{"formula": "Ag atom dissolved interstitially in amorphous Ir45Ta55", "case": "seeded in the largest open-volume sites and relaxed, site-averaged", "xc": "RPBE on r²SCAN geometries", "remark": "the same calculation in r2SCAN missed its lab check; a learned potential made the glass; other atoms move most in some hops; single hops understate the barrier to diffusion", "minimum migration energy for one hop [eV]": 2.12}
{"formula": "Ge atom dissolved interstitially in amorphous Ru80P20", "case": "seeded in the largest open-volume sites and relaxed, site-averaged", "xc": "PBEsol on r²SCAN geometries", "remark": "the same calculation in r2SCAN missed its lab check; a learned potential made the glass; other atoms move most in some hops; single hops understate the barrier to diffusion", "minimum migration energy for one hop [eV]": 1.13}
{"formula": "an extra Mg atom in amorphous Hf41Si11N48", "case": "relaxed from the largest voids, mean over sites", "xc": "r²SCAN", "remark": "this method missed its lab check; a learned potential made the glass; single hops understate the barrier to diffusion", "minimum migration energy for one hop [eV]": 1.34, "solution energy at the saddle point of the lowest-barrier hop, relative to bulk Mg [eV]": 1.81}
{"formula": "Re atom dissolved interstitially in amorphous W36Si14N50", "case": "seeded in the largest open-volume sites and relaxed, site-averaged", "xc": "r²SCAN", "remark": "this method missed its lab check; a learned potential made the glass; the glass settled further at some sites; single hops understate the barrier to diffusion", "minimum migration energy for one hop [eV]": 1.35, "solution energy at the saddle point of the lowest-barrier hop, relative to bulk Re [eV]": 2.65}
{"formula": "Be atom dissolved interstitially in amorphous TaC", "case": "seeded in the largest open-volume sites and relaxed, site-averaged", "xc": "PBEsol on r²SCAN geometries", "remark": "the same calculation in r2SCAN missed its lab check; a learned potential made the glass; the glass settled further at some sites; single hops understate the barrier to diffusion", "minimum migration energy for one hop [eV]": 0.93, "solution energy at the saddle point of the lowest-barrier hop, relative to bulk Be [eV]": 0.14}
{"formula": "Y atom dissolved interstitially in amorphous W39Si23N38", "case": "seeded in the largest open-volume sites and relaxed, site-averaged", "xc": "r²SCAN", "remark": "this method missed its lab check; a learned potential made the glass; a lower path may be missing; the glass settled further at some sites; single hops understate the barrier to diffusion", "minimum migration energy for one hop [eV]": 2.69}
{"formula": "an extra Pt atom in amorphous Hf41Si11N48", "case": "relaxed from the largest voids, mean over sites", "xc": "r²SCAN", "remark": "this method missed its lab check; a learned potential made the glass; single hops understate the barrier to diffusion", "minimum migration energy for one hop [eV]": 1.43, "solution energy at the saddle point of the lowest-barrier hop, relative to bulk Pt [eV]": 0.44}
{"formula": "Ga atom dissolved interstitially in amorphous TaC", "case": "seeded in the largest open-volume sites and relaxed, site-averaged", "xc": "r²SCAN", "remark": "this method missed its lab check; a learned potential made the glass; the glass settled further at some sites; a lower path may be missing; other atoms move most in some hops; single hops understate the barrier to diffusion", "minimum migration energy for one hop [eV]": 1.90}
{"formula": "Ta atom dissolved interstitially in amorphous Ru50Ti50", "case": "seeded in the largest open-volume sites and relaxed, site-averaged", "xc": "RPBE on r²SCAN geometries", "remark": "the same calculation in r2SCAN missed its lab check; a learned potential made the glass; single hops understate the barrier to diffusion", "minimum migration energy for one hop [eV]": 1.02}
{"formula": "Pt atom dissolved interstitially in amorphous Ta50C25N25", "case": "seeded in the largest open-volume sites and relaxed, site-averaged", "xc": "RPBE on r²SCAN geometries", "remark": "the same calculation in r2SCAN missed its lab check; a learned potential made the glass; other atoms move most in some hops; the glass settled further at some sites; single hops understate the barrier to diffusion", "minimum migration energy for one hop [eV]": 1.57}
{"formula": "an extra Sb atom in amorphous TiN", "case": "relaxed from the largest voids, mean over sites", "xc": "r²SCAN", "remark": "this method missed its lab check; a learned potential made the glass; other atoms move most in some hops; some hops don't start from their lowest state; the glass settled further at some sites; single hops understate the barrier to diffusion", "minimum migration energy for one hop [eV]": 1.90}
{"formula": "W atom dissolved interstitially in amorphous Mo2C", "case": "seeded in the largest open-volume sites and relaxed, site-averaged", "xc": "PBEsol on r²SCAN geometries", "remark": "the same calculation in r2SCAN missed its lab check; a learned potential made the glass; other atoms move most in some hops; some hops end in hardly any well; single hops understate the barrier to diffusion", "minimum migration energy for one hop [eV]": 2.35, "solution energy at the saddle point of the lowest-barrier hop, relative to bulk W [eV]": 3.57}
{"formula": "Na atom dissolved interstitially in amorphous Pd80Si20", "case": "seeded in the largest open-volume sites and relaxed, site-averaged", "xc": "PBEsol on r²SCAN geometries", "remark": "the same calculation in r2SCAN missed its lab check; a learned potential made the glass; single hops understate the barrier to diffusion", "minimum migration energy for one hop [eV]": 0.96}
{"formula": "P atom dissolved interstitially in amorphous Ru50Ta50", "case": "seeded in the largest open-volume sites and relaxed, site-averaged", "xc": "RPBE on r²SCAN geometries", "remark": "the same calculation in r2SCAN missed its lab check; a learned potential made the glass; single hops understate the barrier to diffusion", "minimum migration energy for one hop [eV]": 1.04}
{"formula": "La atom dissolved interstitially in amorphous W50Si20N30", "case": "seeded in the largest open-volume sites and relaxed, site-averaged", "xc": "PBEsol on r²SCAN geometries", "remark": "the same calculation in r2SCAN missed its lab check; a learned potential made the glass; other atoms move most in some hops; some hops end in hardly any well; single hops understate the barrier to diffusion", "minimum migration energy for one hop [eV]": 3.11, "solution energy at the saddle point of the lowest-barrier hop, relative to bulk La [eV]": 1.26}
{"formula": "Li atom dissolved interstitially in amorphous Ta50N32O18", "case": "seeded in the largest open-volume sites and relaxed, site-averaged", "xc": "RPBE on r²SCAN geometries", "remark": "the same calculation in r2SCAN missed its lab check; a learned potential made the glass; the glass settled further at some sites; single hops understate the barrier to diffusion", "minimum migration energy for one hop [eV]": 1.34, "solution energy at the saddle point of the lowest-barrier hop, relative to bulk Li [eV]": 0.26}
{"formula": "an extra Sb atom in amorphous Ru72B28", "case": "relaxed from the largest voids, mean over sites", "xc": "RPBE on r²SCAN geometries", "remark": "the same calculation in r2SCAN missed its lab check; a learned potential made the glass; other atoms move most in some hops; single hops understate the barrier to diffusion", "minimum migration energy for one hop [eV]": 1.78}
{"formula": "an extra B atom in amorphous W39Si23N38", "case": "relaxed from the largest voids, mean over sites", "xc": "RPBE on r²SCAN geometries", "remark": "the same calculation in r2SCAN missed its lab check; a learned potential made the glass; some hops end in hardly any well; single hops understate the barrier to diffusion", "minimum migration energy for one hop [eV]": 1.12, "solution energy at the saddle point of the lowest-barrier hop, relative to bulk B [eV]": 1.08}
{"formula": "Pt atom dissolved interstitially in amorphous TaC", "case": "seeded in the largest open-volume sites and relaxed, site-averaged", "xc": "r²SCAN", "remark": "this method missed its lab check; a learned potential made the glass; the glass settled further at some sites; some hops end in hardly any well; single hops understate the barrier to diffusion", "minimum migration energy for one hop [eV]": 1.84, "solution energy at the saddle point of the lowest-barrier hop, relative to bulk Pt [eV]": 1.30}
{"formula": "Li atom dissolved interstitially in amorphous W39Si23N38", "case": "seeded in the largest open-volume sites and relaxed, site-averaged", "xc": "PBEsol on r²SCAN geometries", "remark": "the same calculation in r2SCAN missed its lab check; a learned potential made the glass; the glass settled further at some sites; single hops understate the barrier to diffusion", "minimum migration energy for one hop [eV]": 0.75, "solution energy at the saddle point of the lowest-barrier hop, relative to bulk Li [eV]": -0.62}
{"formula": "W atom dissolved interstitially in amorphous Ni50Zr50", "case": "seeded in the largest open-volume sites and relaxed, site-averaged", "xc": "PBEsol on r²SCAN geometries", "remark": "the same calculation in r2SCAN missed its lab check; a learned potential made the glass; single hops understate the barrier to diffusion", "minimum migration energy for one hop [eV]": 1.24}
{"formula": "an extra Bi atom in amorphous Zr41Si11N48", "case": "relaxed from the largest voids, mean over sites", "xc": "PBEsol on r²SCAN geometries", "remark": "the same calculation in r2SCAN missed its lab check; a learned potential made the glass; single hops understate the barrier to diffusion", "minimum migration energy for one hop [eV]": 1.37, "solution energy at the saddle point of the lowest-barrier hop, relative to bulk Bi [eV]": 2.48}
{"formula": "Li atom dissolved interstitially in amorphous TiSi", "case": "seeded in the largest open-volume sites and relaxed, site-averaged", "xc": "r²SCAN", "remark": "this method missed its lab check; a learned potential made the glass; single hops understate the barrier to diffusion", "minimum migration energy for one hop [eV]": 1.18, "solution energy at the saddle point of the lowest-barrier hop, relative to bulk Li [eV]": 1.68}
{"formula": "Zn atom dissolved interstitially in amorphous Ta50N32O18", "case": "seeded in the largest open-volume sites and relaxed, site-averaged", "xc": "PBEsol on r²SCAN geometries", "remark": "the same calculation in r2SCAN missed its lab check; a learned potential made the glass; the glass settled further at some sites; single hops understate the barrier to diffusion", "minimum migration energy for one hop [eV]": 0.82, "solution energy at the saddle point of the lowest-barrier hop, relative to bulk Zn [eV]": 1.75}
{"formula": "Li atom dissolved interstitially in amorphous W64B20N16", "case": "seeded in the largest open-volume sites and relaxed, site-averaged", "xc": "PBEsol on r²SCAN geometries", "remark": "the same calculation in r2SCAN missed its lab check; a learned potential made the glass; the glass settled further at some sites; single hops understate the barrier to diffusion", "minimum migration energy for one hop [eV]": 2.22, "solution energy at the saddle point of the lowest-barrier hop, relative to bulk Li [eV]": 1.81}
{"formula": "an extra Ta atom in amorphous Ru70Ta30", "case": "relaxed from the largest voids, mean over sites", "xc": "PBEsol on r²SCAN geometries", "remark": "the same calculation in r2SCAN missed its lab check; a learned potential made the glass; other atoms move most in some hops; single hops understate the barrier to diffusion", "minimum migration energy for one hop [eV]": 1.91}
{"formula": "Ga atom dissolved interstitially in amorphous Ru37Ta37N26", "case": "seeded in the largest open-volume sites and relaxed, site-averaged", "xc": "PBEsol on r²SCAN geometries", "remark": "the same calculation in r2SCAN missed its lab check; a learned potential made the glass; other atoms move most in some hops; single hops understate the barrier to diffusion", "minimum migration energy for one hop [eV]": 1.32, "solution energy at the saddle point of the lowest-barrier hop, relative to bulk Ga [eV]": 1.84}
{"formula": "In atom dissolved interstitially in amorphous MoN", "case": "seeded in the largest open-volume sites and relaxed, site-averaged", "xc": "RPBE on r²SCAN geometries", "remark": "the same calculation in r2SCAN missed its lab check; a learned potential made the glass; some hops end in hardly any well; other atoms move most in some hops; single hops understate the barrier to diffusion", "minimum migration energy for one hop [eV]": 1.67, "solution energy at the saddle point of the lowest-barrier hop, relative to bulk In [eV]": 3.35}
{"formula": "B atom dissolved interstitially in amorphous Ta40W35Si25", "case": "seeded in the largest open-volume sites and relaxed, site-averaged", "xc": "r²SCAN", "remark": "this method missed its lab check; a learned potential made the glass; the glass settled further at some sites; single hops understate the barrier to diffusion", "minimum migration energy for one hop [eV]": 0.93, "solution energy at the saddle point of the lowest-barrier hop, relative to bulk B [eV]": 0.40}
{"formula": "an extra Ge atom in amorphous Ti35Al15N50", "case": "relaxed from the largest voids, mean over sites", "xc": "PBEsol on r²SCAN geometries", "remark": "the same calculation in r2SCAN missed its lab check; a learned potential made the glass; single hops understate the barrier to diffusion", "minimum migration energy for one hop [eV]": 1.57, "solution energy at the saddle point of the lowest-barrier hop, relative to bulk Ge [eV]": 2.77}
{"formula": "an extra P atom in amorphous TiB2", "case": "relaxed from the largest voids, mean over sites", "xc": "r²SCAN", "remark": "this method missed its lab check; a learned potential made the glass; the glass settled further at some sites; single hops understate the barrier to diffusion", "minimum migration energy for one hop [eV]": 1.68}